First-principles data

HSE06-D3(BJ)//r²SCAN+rVV10 run on otherwise H-covered 4H-SiC(000-1) with bilayer steps, reaction B(CH3)3(g) → B(CH3)2* + CH3* (dissociative adsorption) at two neighbouring atoms of a step's edge (bare Si and bare Si), 2.62 nm² cell (remark: r2SCAN+rVV10 missed its lab check on barriers; a spin crossing wasn't calculated; a structure isn't fully relaxed; its electronic state is in doubt) finished: E_TS relative to separated reactants = -1.09 eV
optB88-vdW//r²SCAN+rVV10 run on W(110) (clean surface), reaction Hf(NMe2)4 → C8H23HfN4* + H* (by C-H scission; Hf(NMe2)4 = tetrakis(dimethylamido)hafnium) at a full inhibitor layer of diethyl sulfide (bound by Et2S → C2H5S* + C2H5*; 2.7 per nm²), in-plane cell area 1.48 nm² (remark: not checked against measurements; the inhibitors move aside, over an unknown barrier) finished: E_TS relative to the separated reactants = 0.68 eV, activation energy from the adsorbed state = 1.61 eV, change in transition-state energy due to the inhibitor (inhibited − uninhibited, most favorable site on each) = 3.60 eV, final-state energy with products adsorbed, relative to reactants at infinite separation = -0.02 eV
r²SCAN+rVV10 run on Cu(111) (clean surface), reaction [C4H10O3P]* + Ru(tmm)(CO)3 → [C4H10O3P]Ru(tmm)(CO)2* + CO (Ru(tmm)(CO)3 = tricarbonyl(trimethylenemethane)ruthenium) at a full inhibitor layer of butylphosphonic acid (bound by BuPO3H2 → PC4H10O3* + ½ H2; 5.4 per nm²), less one molecule per cell,, in-plane cell area 1.48 nm² (remark: not checked against measurements; from a constrained structure, not a true saddle; the products lie above the transition state; the reference layer relaxed to a lower form; the top may be a constrained point on the way into the layer) finished: E_TS relative to the separated reactants = 2.18 eV
rev-vdW-DF2//r²SCAN+rVV10 run on amorphous HfO2 surface with an OH density of 6.7 nm⁻², reaction O-[C3H9Si]* + HfCl4 → O-HfCl3* + [C3H9Si]Cl at a full inhibitor layer of (dimethylamino)trimethylsilane (bound by SiMe3(NMe2) + H* → SiC3H9* + C2H7N; 2.5 per nm²), in-plane cell area 1.19 nm² (remark: not checked against measurements; one patch of a glass that a learned potential made) finished: E_TS relative to the separated reactants = 0.19 eV, activation energy from the adsorbed state = 0.99 eV, final-state energy with products adsorbed, relative to reactants at infinite separation = -1.05 eV, ΔE_rxn (separated reactants → separated products) = -0.82 eV
r²SCAN+rVV10 run on methylated a-SiO2 (SiOCH model) with 2.8 Si-CH3 and 1.4 OH per nm², reaction O-H* + Mo(C6H6)2 → O-Mo(C6H6)(C6H6·H)*, in-plane cell area 1.45 nm² (remark: this method missed its lab check on barriers; a lower path may exist; a structure isn't fully relaxed; one patch of a glass that a learned potential made; the slab may have a lower form) finished: E_TS relative to the separated reactants = 0.71 eV
HSE06-D3(BJ)//r²SCAN+rVV10 run on amorphous Al2O3 with no terminating surface groups, reaction HfCl4 → HfCl3* + Cl* at a full inhibitor layer of (dimethylamino)trimethylsilane (bound by SiMe3(NMe2) → SiC4H12N* + CH3*; 0.9 per nm²), in-plane cell area 1.11 nm² (remark: not checked against measurements; an unconfirmed saddle; one patch of a glass that a learned potential made) finished: E_TS relative to the separated reactants = -1.83 eV, activation energy from the adsorbed state = 0.85 eV, change in transition-state energy due to the inhibitor (inhibited − uninhibited, most favorable site on each) = 0.96 eV
r²SCAN+rVV10 run on amorphous Si3N4 with surface densities of 4.3 NH2 and 4.3 NH per nm², reaction N-H* + Ru(EtCp)2 → N-Ru(EtCp)* + EtCpH (Ru(EtCp)2 = bis(ethylcyclopentadienyl)ruthenium) at a full inhibitor layer of trichloro(propyl)silane (bound by Si(nPr)Cl3 + H* → SiC3H7Cl2* + HCl; 2.6 per nm²), less one molecule per cell,, in-plane cell area 1.16 nm² (remark: not checked against measurements; its edge-sharing tetrahedra may be unusually reactive; one patch of a glass that a learned potential made; the slab has a lower form) finished: E_TS relative to the separated reactants = 2.96 eV, activation energy from the adsorbed state = 3.71 eV, change in transition-state energy due to the inhibitor (inhibited − uninhibited, most favorable site on each) = 1.34 eV, final-state energy with products adsorbed, relative to reactants at infinite separation = 2.14 eV, ΔE_rxn (separated reactants → separated products) = 2.31 eV
optB88-vdW//r²SCAN+rVV10 run on Ru(0001) (clean surface), reaction HfCp2Cl2 → C10H9Cl2Hf* + H* (by C-H scission; HfCp2Cl2 = dichlorobis(cyclopentadienyl)hafnium) at a full inhibitor layer of acetic acid (bound by AcOH → C2H3O2* + ½ H2; 7.6 per nm²), less one molecule per cell,, in-plane cell area 1.57 nm² (remark: not checked against measurements) finished: E_TS relative to the separated reactants = 2.11 eV, activation energy from the adsorbed state = 2.75 eV, change in transition-state energy due to the inhibitor (inhibited − uninhibited, most favorable site on each) = 3.49 eV, final-state energy with products adsorbed, relative to reactants at infinite separation = 1.91 eV
r²SCAN+rVV10 run on bare TiN(100), reaction MoCl5 → MoCl4* + Cl* at a full inhibitor layer of bis(dimethylamino)dimethylsilane (bound by SiMe2(NMe2)2 → SiC4H12N* + C2H6N*; 1.1 per nm²), less one molecule per cell,, 1.78 nm² cell (remark: not checked against measurements) finished: E_TS relative to the separated reactants = -5.95 eV, activation energy from the adsorbed state = 0.87 eV, change in transition-state energy due to the inhibitor (inhibited − uninhibited, most favorable site on each) = -0.32 eV, final-state energy with products adsorbed, relative to reactants at infinite separation = -7.03 eV
r²SCAN on r²SCAN+rVV10 geometries run on Si27C18O45H54 supercell representing low-k OSG (SiCOH) with 2 terminal methyls per 3 Si, reaction Si-CH3 + NH3 → Si-NH2 + CH4 of one molecule with one Si-CH3 bond, arithmetic mean across 3 typical bonds (remark: barely checked against measurements; the glass is a bond-switching model; probably about 0.2 eV too low, to judge by coupled cluster on molecules) finished: transition state energy E_TS (referenced to the free gas and pristine glass) = 2.46 eV, reaction barrier measured from the molecule's most stable state beside the bond = 2.56 eV
r²SCAN+rVV10 run on amorphous GeO2, reaction Ge-O + H2O → Ge-OH + H-O of one molecule with one Ge-O bond, lowest found in a search over such bonds (remark: barely checked against measurements; a learned potential made the glass; probably about 0.2 eV too low, to judge by coupled cluster on molecules) finished: transition state energy E_TS (referenced to the free gas and pristine glass) = -0.13 eV
r²SCAN+rVV10 run on hydrogenated silicon-rich silicon nitride (SRN, a-SiN:H, H atomic fraction 13%) represented by Si52N56H16, reaction Si-H + HF → Si-F + H2 of one molecule with one Si-H bond, one representative 1.48 Å bond, attacked Si coordinated by 1 H and 3 N, leaving H by 1 Si (remark: barely checked against measurements; the glass is a bond-switching model; probably about 0.2 eV too low, to judge by coupled cluster on molecules) finished: transition state energy E_TS (referenced to the free gas and pristine glass) = 1.16 eV, reaction barrier measured from the molecule's most stable state beside the bond = 1.63 eV
r²SCAN+rVV10 run on Mo(110) (clean surface), reaction MoCl5 → MoCl4* + Cl* at a full inhibitor layer of pivalic acid (bound by tBuCOOH → C5H9O* + O* + ½ H2; 2.6 per nm²), in-plane cell area 1.54 nm² (remark: not checked against measurements; the inhibitors move aside, over an unknown barrier; the top may be a constrained point on the way into the layer) finished: E_TS relative to the separated reactants = -1.07 eV